Simulation summary

[DFT (PBEsol)] AlGa2As3 (space group Imm2, orthorhombic), neutral As on the Ga site, 30-atom simulation cell, with respect to the elemental phases: defect formation enthalpy ΔHf = 2.01 eV